Simulation summary

We ran r2SCAN with HSE06 band edges on a TaNi3/4H-SiC(0001) stack (remark: this method failed its lab check) and found that its n-type barrier height is 1.49 eV and its p-type barrier height is 1.65 eV. When tetragonal ZrSiS(001) grown on tetragonal Sr3Ti2O7(001) is calculated with r2SCAN+rVV10 (remark: this method failed a lab check: work of separation), the interfacial work of separation is 0.41 J/m². When rhombohedral BaTiO3(11-20) contacted by cubic Ta(110) is calculated with r2SCAN+rVV10 with HSE06 band edges (remark: this method failed a lab check: a barrier's change between two metals on one substrate), the n-type barrier height is 0.25 eV and the p-type barrier height is 3.42 eV. When cubic CdTe(100) on a tetragonal CdZnTe2(001) [zincblende (100)] substrate, coincidence cell 4 is calculated with r2SCAN+rVV10 with HSE06 band edges (remark: not checked against measurements), the ΔE_v (CdTe relative to CdZnTe2) is -0.11 eV and the ΔE_c (CdTe relative to CdZnTe2) is -0.35 eV. We ran r2SCAN+rVV10 on hexagonal C(0001) grown on cubic GaN(110) and found that its shortest interatomic distance across the interface is 3.11 Å and its interfacial dipole energy is -0.45 eV. We ran r2SCAN with HSE06 band edges on a VPt2/Si(111) stack (remark: this method failed its lab check) and found that its n-type barrier height is 0.75 eV and its p-type barrier height is 0.37 eV. When cubic Ag(111) grown on orthorhombic Ta3N5(001) is calculated with r2SCAN+rVV10, the shortest interatomic distance across the interface is 2.25 Å and the interfacial dipole energy is 0.67 eV. When Si0.1875Ge0.8125/Si0.5Ge0.5 on Si0.5Ge0.5(001) is calculated with HSE06 with spin–orbit coupling, the ΔE_c (Si0.5Ge0.5 relative to Si0.1875Ge0.8125) is -0.173 eV, the ΔE_v (Si0.1875Ge0.8125 relative to Si0.5Ge0.5) is 0.329 eV, the calculated band gap E_g of Si0.1875Ge0.8125 is 0.812 eV and the calculated band gap E_g of Si0.5Ge0.5 is 0.968 eV.